DFT results

r2SCAN run on ScNb2MoC3H in #160, spin-orbit: if heavy finished: logarithmic mean energy of the phonons that couple in r2SCAN, with any correction for spin-orbit coupling = 35.9 meV, London penetration depth without defects in r2SCAN, with any correction for spin-orbit coupling = 88 nm, coherence length without defects in r2SCAN, with any correction for spin-orbit coupling = 14 nm, spread of the superconducting gap over the Fermi surface in r2SCAN, with any correction for spin-orbit coupling = 46 %, product of λ and the phonons' mean square energy in r2SCAN, with any correction for spin-orbit coupling = 2258 meV²
r2SCAN+rVV10 run on tetraphosphorus hexasulfide (P4S6) in #14, (11-1) facet finished: surface energy = 0.15 J/m²